1. a-Ga₂O₃, O vacancy (charge +1; the missing O was bonded to 3 Ga; nearest metals Ga at 1.9 Å, Ga at 2.2 Å, Ga at 3.1 Å, Ga at 3.1 Å and Ga at 3.2 Å): HSE06 on r2SCAN geometries (remark: not checked against measurements; a learned potential made the glass; this form is never the stable one in HSE06) standard deviation of the whole ESR pattern from In, Ga and H hyperfine splittings 50.9 mT, standard deviation of the whole ESR pattern from In, Ga and H hyperfine splittings (without the nucleus that adds most) 31.9 mT, participation ratio of the spin (as a share of a cell of about 180 atoms) 0.048
2. amorphous InGaZnO₄ with a low mass density of 4.75 g cm⁻³, O vacancy (charge +1): LAK on r2SCAN geometries (remark: not checked against measurements; a learned potential made the glass; such forms are almost never the stable ones; some sites may ionize in a larger cell) standard deviation of the whole ESR pattern from In, Ga and H hyperfine splittings (mean over 33 sites) 279.2 mT, standard deviation of the whole ESR pattern from In, Ga and H hyperfine splittings (lowest of 33 sites) 51.2 mT, standard deviation of the whole ESR pattern from In, Ga and H hyperfine splittings (highest of 33 sites) 711.4 mT, scatter (1σ) of the standard deviation of the whole ESR pattern from In, Ga and H hyperfine splittings (over 33 sites) 177.0 mT